{"formula": "InGaZnO4", "sg": "P2/m", "case": "Ag on Ga's site, Ga and Zn ordered in rows, charge -1, spin 1/2, about Cs symmetry", "xc": "r2SCAN on HSE06 geometries", "integrated spin density summed over all Ag sites [electrons]": 0.45, "integrated spin density summed over all Ga sites [electrons]": 0.00, "integrated spin density summed over all In sites [electrons]": 0.00, "integrated spin density summed over all O sites [electrons]": 0.55, "integrated spin density summed over all Zn sites [electrons]": 0.00}